Simulation summary

RhRu (P-3m1, #164), +2% uniaxial strain along [11-20]; GGA-PBEsol; theoretical E_g 0.00 eV
Cr₄Mo₂V (R-3m, #166); RPA@r²SCAN; ΔH_f -0.01 eV per atom
AgAsGa₃PSe₂ (P1, #1); HSE06 hybrid DFT; volume per atom 23.3 A^3/atom
bismuth (Bi) (P6₃/mmc, #194); RPA@r²SCAN (remark: doubtful: it includes the strain energy of another functional's geometry); energy difference ΔE with respect to the Pnma phase 88.91 meV/atom